Calculated properties

Sn4C3Ge (P3m1)
functional: rev-vdW-DF2
density of states within about 0.2 eV of the Fermi energy: 0.224 states/eV per atom

MgZn3P2S (P4/mmm)
functional: GGA-PBE
density of states within about 0.2 eV of the Fermi energy: 0.363 states/eV per atom

SnC (tin carbide) (Cm)
functional: PW91
remark: doubtful
density of states within about 0.2 eV of the Fermi energy: 0.337 states/eV per atom

MnCoGa2 (Fm-3m)
functional: rSCAN
density of states within about 0.2 eV of the Fermi energy: 0.367 states/eV per atom
mean Fermi velocity ⟨vF⟩: 5.725 10⁵ m/s
spin polarisation in the vicinity of the Fermi level: -11.35 %
maximum spin magnetic moment on a single atom: 3.373 μ_B